First-principles data

When the gas-phase dissociation Al(EtCp)Me → AlMe + EtCp is calculated with ωB97M-V//ωB97X-D3(BJ) (remark: not checked against measurements), the bond dissociation energy at 0 K is 1.86 eV.

We ran DFT-r2SCAN on an O atom (bonded to 1 In and 3 Zn; to 1 In and 4 Zn without the defect; 3.90 Å from the defect) at interstitial H (charge -1; as H on metal; nearest metals Zn at 1.6 Å, Zn at 1.9 Å, In at 2.7 Å, Zn at 2.9 Å and Zn at 2.9 Å) in amorphous ternary oxide containing indium and zinc in a mole ratio of 1 to 3 (remark: such values missed their lab check; a learned potential made the glass; usually not the lowest form at this charge; includes a lasting rearrangement of the glass) and found that its quadrupole coupling C_Q of ¹⁷O is 2.80 MHz and its field-gradient asymmetry η is 0.46.